First-principles data

BaZrO3-based perovskite alloy with 1 Al on the Zr sublattice and 1 F on the O sublattice per 8 formula units, lowest arrangement found, stress-free, space group P4 by r2SCAN+rVV10 (remark: not checked against measurements; its symmetry isn't settled) → greatest distance of any O atom from its ideal site 0.10 angstrom, greatest distance of any F atom from its ideal site 0.08 angstrom
hexagonal ZrB2 [No. 191], chlorine trapped by the zirconium vacancy, Cl next to 4 B and 2 Zr, including the vacancy's formation, Cl taken from HCl with release of H2, removed Zr referred to the pure element by PBEsol on rescaled r2SCAN geometries (remark: not checked against measurements) → solution energy without ZPE correction 9.83 eV, solution energy including r2SCAN zero-point energy 9.83 eV
gas-phase formation of Ta(CH3)2Cl3 and CH4 from Ta(CH3)3Cl2 and HCl by protonolysis by transition-state theory with Eckart tunneling on r2SCAN-D4//ωB97X-D3(BJ) (remark: the same calculation in ωB97M-V missed its lab check on rates) → log10 k at 100 °C (high-pressure limit, k in cm³ molecule⁻¹ s⁻¹) -16.2, log10 k at 200 °C (high-pressure limit, k in cm³ molecule⁻¹ s⁻¹) -15.5, log10 k at 300 °C (high-pressure limit, k in cm³ molecule⁻¹ s⁻¹) -15.1, log10 k at 400 °C (high-pressure limit, k in cm³ molecule⁻¹ s⁻¹) -14.7
cubic BN, magnesium atom occupying a boron lattice site adjacent to an interstitial hydrogen atom, charge -1, spin 1/2, about C3v symmetry, nucleus: N with 4 B at 1.54 to 1.57 Å, 3.17 Å from the atom with the most spin, mean of 3 alike by PBEsol on HSE06 geometries (remark: this charge is never the stable one) → a_iso(¹⁴N) 7.22 MHz, ¹⁴N anisotropic hyperfine constant b (A∥ = a + 2b) 0.46 MHz, C_Q(¹⁴N) -0.51 MHz, N↑ − N↓ in the atom's Voronoi cell 0.008 electrons
initially bare ZrN(100), after adsorbing 1.2 S per nm², removal of one surface atom as Zr(g), 0.84 nm² cell by rev-vdW-DF2//r2SCAN+rVV10 (remark: not checked against measurements; an upper bound) → energy required for removal at the least strongly held site found, any ligands being taken from the surface 9.74 eV
amorphous In2O3, O atom (bonded to 4 In; 3.73 Å from the defect) at an O vacancy holding one H (charge -1; as H on metal; the missing O was bonded to 3 In; nearest metals In at 1.7 Å, In at 1.9 Å, In at 2.2 Å, In at 3.3 Å and In at 3.7 Å) by DFT-r2SCAN (remark: such values missed their lab check; a learned potential made the glass; the structure isn't a minimum in HSE06; it may ionize in a larger cell; metals trap two of the electrons, and in HSE06 such forms are almost never as stable as charge +1) → ¹⁷O QCC (C_Q) -1.33 MHz, η_Q 0.68
AlN(11-20) (clean surface), reaction PH3(g) → PH2* + H* (dissociative adsorption; PH2 goes to the Al atom and H to the N atom) at two bonded surface atoms (bare Al and bare N), 1.07 nm² cell by r2SCAN+rVV10 → vibrational zero-point contribution to the energy barrier from the adsorbed state -0.12 eV, ZPE(TS) − ZPE(separated reactants) -0.03 eV, zero-point vibrational energy (ZPVE) correction to the adsorption energy prior to reaction 0.09 eV, zero-point correction to the overall reaction energy from separated reactants to product 0.11 eV
cubic Y2O3, hafnium atom occupying an yttrium lattice site adjacent to a native oxygen interstitial, charge +1, on the Y site with 6 O at 2.25 to 2.33 Å by DFT-r2SCAN (remark: such values missed their lab check) → O 1s E_B(defective) − E_B(pristine) in the initial-state picture for an atom 3.1 Å from the defect centre 0.68 eV, O 1s E_B(defective) − E_B(pristine) in the initial-state picture for an atom 3.5 Å from the defect centre 0.23 eV, O 1s E_B(defective) − E_B(pristine) in the initial-state picture for an atom 3.8 Å from the defect centre 0.25 eV, O 1s E_B(defective) − E_B(pristine) in the initial-state picture for an atom 3.9 Å from the defect centre 0.23 eV, O 1s E_B(defective) − E_B(pristine) in the initial-state picture for an atom 4.1 Å from the defect centre 0.39 eV
amorphous oxide of In and Ga in the atomic ratio 1:2, In atom (bonded to 6 O at 2.12 to 2.36 Å), defect-free, quenched sample 6 by LAK on r2SCAN geometries (remark: such values missed their lab check, which had only other elements; a learned potential made the glass) → ¹¹⁵In quadrupolar coupling constant C_Q -145 MHz
orthorhombic TiSi2 [No. 63], hafnium atom occupying a silicon lattice site, the lowest of the inequivalent sites by PBEsol on r2SCAN geometries (remark: not checked against measurements) → Hf impurity formation energy, referenced to bulk Hf and bulk Si 1.18 eV
fluorinated (001) surface of monoclinic HfO2 with a bridging F coverage of 7.6 nm⁻², C atom (bonded to H and 2 C) of intact adsorbed acetylacetone (enol), coverage 0.95 per nm² by r2SCAN ΔSCF on r2SCAN+rVV10 geometries (remark: its lab check passed, but had no case like this; one of several forms of this termination; the surface is metastable, as it has a lower form) → C 1s binding energy (referenced to the vacuum level of the adsorbate-free surface, calibrated to one measured line) 290.77 eV
Si2H6* dissociation to SiH3SiH2* + H* on the Ni/Si termination of NiSi(111), EtCp-precovered at 1.9 nm⁻², 1.54 nm² cell by harmonic transition-state theory on optB88-vdW//rev-vdW-DF2 (remark: the same calculation in rev-vdW-DF2 missed its lab check on clean surfaces' barriers) → 200 °C forward rate constant, log10(k/s⁻¹) 9.3, 300 °C forward rate constant, log10(k/s⁻¹) 9.6, 400 °C forward rate constant, log10(k/s⁻¹) 9.8, log10 of the site-normalized backward rate constant in s⁻¹ at unit coverages, 300 °C -0.3
Ag [Fm-3m], dissolved Sc by DFT-r2SCAN (remark: this method missed its lab check on differences between solutes) → Q_vac (equilibrium, from the most stable site) 1.42 eV
monoclinic ZrO2 [P21/c], N on O's site next to Sc on Zr's site, charge +4, at a 3-fold site of O, C1 symmetry, local vibrational mode: the 2nd highest of 2 by RPBE at r2SCAN's lattice (remark: its lab check passed, but had no case like this; the structure may be metastable in r2SCAN) → vibrational wavenumber in the harmonic approximation using a cell with 72 sites and a single k point 846 cm^-1
O2 interstitial in amorphous Ga-Zn oxide with a cation ratio of Ga:Zn = 2:1 by DD-PBE0 (remark: a learned potential made the glass; not checked against measurements, and a related check on crystals missed) → σ(U) over sites next to voids 0.51 eV
H-terminated 4H-SiC(0001) (one H per surface Si atom), etch step (*C)3Si• + CH3Cl(g) → (*C)3SiCl + CH3(g) (the dangling bond taking Cl from CH3Cl), 0.98 nm² cell by transition-state theory on RPBE//r2SCAN+rVV10 (remark: r2SCAN+rVV10 missed its lab check on barriers; on the hexagonally stacked one of this polytype's two terraces; semilocal DFT tends to lower or remove radicals' barriers) → log10 of the elementary-step rate per free surface site in s⁻¹ from the gas at p = 1 Torr and T = 25 °C -2.4, log10 of the elementary-step rate per free surface site in s⁻¹ from the gas at p = 1 Torr and T = 250 °C 0.1, log10 of the elementary-step rate per free surface site in s⁻¹ from the gas at p = 1 Torr and T = 600 °C 1.6
bare TiN(100), Si atom (in SiH3; bonded to 3 H, and to N of the surface) of the adsorbed product of the step Si2H6 → SiH3* + SiH3*, coverage 0.86 per nm² by PBEsol ΔSCF on r2SCAN+rVV10 geometries (remark: not checked against measurements; the product may have lower forms) → vacuum-referenced Si 2p3/2 binding-energy shift (work function of the adsorbate-free surface added) vs. gas-phase Si2H6 (Si bonded to 3 H and Si) -2.09 eV
substitutional Sn on the Si site near the Si3N4 surface covered with SiO2, 1.2 Å into the amorphous SiO2 from interface 2, at a site bonded to 1 N + 3 O by HISS (remark: one site in one model; the same calculation in HSE06 missed its lab check) → effective Hubbard correlation energy U of the defect at charge -1 0.30 eV
amorphous oxide of In and Zn in the atomic ratio 1:2, O atom (bonded to 1 In and 3 Zn; 3.09 Å from the defect) at an O vacancy (charge 0; the missing O was bonded to 2 In and 1 Zn; nearest metals Zn at 1.6 Å, In at 1.7 Å, In at 1.8 Å, In at 3.3 Å and Zn at 3.6 Å) by DFT-r2SCAN (remark: not checked against measurements; a learned potential made the glass; with the core hole its sign may differ) → initial-state O 1s core-level binding energy shift relative to the O average in the defect-free film -0.11 eV, initial-state contribution to the O 1s binding energy shift, referenced to the same atom with no defect present 0.02 eV
the gas-phase ligand exchange Rh(acac)(cod) + SiH(CH3)3 → RhH(cod) + Si(CH3)3(OC(CH3)(CHC(CH3)(O))), acac: acetylacetonate, cod: 1,5-cyclooctadiene by PW6B95-D3(BJ)//ωB97X-D3(BJ) (remark: not checked against measurements; the saddle lies below the separated products) → enthalpy of the singlet transition state relative to the separated reactants at 298 K 87.1 kJ mol⁻¹
amorphous oxide of Ga and Zn in the atomic ratio 1:1, O atom (bonded to 2 Ga and 1 Zn; 3.09 Å from the defect) at interstitial H (charge -1; as H on metal; nearest metals Zn at 1.6 Å, Zn at 1.8 Å, Ga at 3.1 Å, Ga at 3.1 Å and Zn at 3.3 Å) by DFT-r2SCAN (remark: such values missed their lab check; a learned potential made the glass; usually not the lowest form at this charge) → ¹⁷O QCC (C_Q) 5.30 MHz, η_Q 0.45
diamond cubic Si [No. 227], substitutional gold atom adjacent to an interstitial manganese atom, charge 0, spin 2, about Cs symmetry, nucleus: Si with 4 Si at 2.32 to 2.43 Å and 1 Mn at 2.50 Å, 2.5 Å from the atom with the most spin by PBEsol on HSE06 geometries (remark: sensitive to the k-mesh) → N↑ − N↓ in the atom's Voronoi cell 0.100 electrons
amorphous Al2O3 on amorphous SiO2, Si atom (bonded to 4 O at 1.56 to 1.76 Å; 3.8 Å from the defect's centre; 0.3 Å into the amorphous Al2O3 from the interface) at an O vacancy with added 2 H (charge +4; 2.4 Å into the amorphous Al2O3 from the interface) in a stack by r2SCAN ΔSCF on HSE06 geometries (remark: atoms' shifts narrowly missed their lab check; one small model of the interface; includes a wider rearrangement of the stack; an unsure alignment; atoms move off their sites; the passivant doesn't stay bonded at the defect; the frozen core made Si's shifts 12% too large in test molecules) → Si 2p core-level shift relative to the same atom in the defect-free structure 2.45 eV
cubic Ni3Si [No. 221], argon hopping between interstitial positions, at rest Ar takes a site of Si and pushes that atom out, at the highest saddle for diffusion in three dimensions, Ar next to 9 Ni and 4 Si, host Ni displaced off the lattice sites by DFT-r2SCAN → Ar Bader charge -0.20 e, V_Bader(Ar) 12.8 Å^3
theta-Al2O3 [No. 12], gallium atom occupying an aluminum lattice site adjacent to a hafnium atom occupying an aluminum lattice site, charge 0, spin 1/2, on the Al site with 4 O at a mean 1.77 Å and the Al site with 6 O at a mean 1.93 Å, about C1 symmetry, nucleus: Ga with 4 O at 1.86 to 1.87 Å, part of the defect, 2.93 Å from the atom with the most spin by DD-PBE0 on HSE06 geometries (remark: this charge is never the stable one; the isotropic part lacks core polarization) → ⁶⁹Ga isotropic hyperfine coupling 545 MHz, ⁶⁹Ga anisotropic hyperfine parameter b (A∥ = a + 2b) 28.8 MHz
lithium and silicon co-doped GaN, rocksalt phase, at 4.17% and 8.33% of the cation sites, respectively, stress-free, one quasi-random Ga42Si4Li2N48 cell by HSE06 on r2SCAN+rVV10 geometries (remark: this method missed its lab check) → calculated bandgap energy (counting any defect levels) 2.01 eV
Zr substituting for one Ti atom at a depth of 5.1 Å in Si/Ti-terminated TiSi(210), axes b < c < a by rev-vdW-DF2 → Zr height above the topmost atoms of the clean surface -5.11 angstrom, Zr off-centering distance 0.03 angstrom, nearest-neighbor Zr–Si distance 2.62 angstrom, nearest-neighbor Zr–Ti distance 3.20 angstrom, q_Bader(Zr) 1.15 e, maximum host-atom displacement 0.10 angstrom
diamond-cubic Ge [Fd-3m], Ga on Ge's site next to S on Ge's site, at the measured lattice, charge 0, spin 1/2, about C3v symmetry, nucleus: Ge with 4 Ge at 2.45 to 2.46 Å, 3.94 Å from the atom with the most spin, mean of 6 alike by PBEsol on HSE06 geometries (remark: the cell is far too small for this state; sensitive to the k-mesh) → N↑ − N↓ in the atom's Voronoi cell 0.014 electrons
tantalum migration along a Σ5 [001](310) symmetric tilt grain boundary of bcc-Mo by DFT-PBEsol (remark: the same calculation in r2SCAN missed its lab check) → solute segregation energy from the preferred site in bulk molybdenum (negative for binding) 0.03 eV
amorphous In-Zn oxide (In:Zn = 1:5), O atom (bonded to 3 Zn at 1.93 to 1.96 Å), defect-free, quenched sample 4 by LAK on r2SCAN geometries (remark: such values missed their lab check; a learned potential made the glass; the sign means little, as η is near 1) → ¹⁷O QCC (C_Q) 4.00 MHz
tetragonal Ta2Si [No. 140], freestanding [001]-oriented nanowire, 0.49 nm in diameter,, 6 atoms per repeat, as Ta4Si2 by DFT-r2SCAN (remark: magnetic here, unlike the bulk, perhaps spuriously; another spin state competes) → smeared DOS at E_F (Fermi level inside the gap) 0.256 states/(eV atom)
amorphous phase of InGaZnO4 (3 K/ps quench), O atom (bonded to 3 In and 1 Zn; 3.77 Å from the defect) at an O vacancy with one H 4.4 Å away (charge +1; as H on metal; the missing O was bonded to 2 Ga and 1 Zn; the metals nearest to the vacant site are Ga at 1.8 Å, Ga at 2.0 Å, Zn at 2.7 Å, Zn at 2.9 Å and Zn at 3.2 Å) by DFT-r2SCAN (remark: such values missed their lab check; a learned potential made the glass; the sign means little, as η is near 1) → ¹⁷O QCC (C_Q) 2.30 MHz, η_Q 0.94